First-principles data

## clean Si<sub>0.5</sub>Ge<sub>0.5</sub>(001)-(2×1) surface, band of the symmetric C-H stretch of CH3 bonded to Si (one mode per cell) at the reacting site after the step SiH3CH3(g) → SiH2CH3* + H* (at the two atoms of one dimer (bare Si and bare Si)), supercell cross-section 2.5 nm²
r²SCAN+rVV10 results
remark: the product may have lower forms
mean length of the stretching bonds: 1.094 Å
Cartesian force constant between the bond's two atoms (along the bond): 30.2 eV/Å²